We ran DD-RSH-CAM on a Fe interstitial defect in rutile germania [P4<sub>2</sub>/mnm, no. 136] and found that its nearest-neighbour Fe–O distance, charge state +3 is 1.83 Å and its nearest-neighbour Fe–O distance, charge state +1 is 1.84 Å. We ran r²SCAN on a Fe interstitial defect in rhombohedral BTO and found that its nearest-neighbour Fe–O distance, charge state +4 is 1.80 Å, its nearest-neighbour Fe–O distance, charge state +2 is 1.89 Å and its nearest-neighbour Fe–O distance, charge state +1 is 1.94 Å.